1. (1 1 1) Ca$_6$Al$_2$O surface in C2/m, no. 12: r²SCAN+rVV10 (remark: perhaps lowered by a distortion) surface energy 0.69 J/m2
2. (01$\bar{1}$2) Nd$_2$Mn$_4$Ir$_{13}$ surface in R3m, no. 160: DFT (r2SCAN) surface energy 2.02 J/m2
3. La3TeS2 in P-3m1, (10-12) surface: DFT-PBEsol surface energy 0.58 J/m2
4. (XeF$_2$)(IF$_5$) in I4/m, no. 87, (2 1 1) face: r²SCAN+rVV10 surface energy 0.21 J/m2
5. Lu7Y8CuO16(O2)8 in P1, (012) surface: DFT (r2SCAN) (remark: may be polar) surface energy 1.00 J/m2
6. (1 0 0) Mg$_2$AgAl surface in Cmcm, no. 63: DFT (r2SCAN) surface energy 0.88 J/m2
7. (4 0 $\bar{3}$) Th$_2$CBr$_3$ surface in C2/m, no. 12: r²SCAN+rVV10 surface energy 0.23 J/m2
8. (0001) BiInTe surface in P$\bar{3}$m1, no. 164: DFT (r2SCAN) surface energy 0.05 J/m2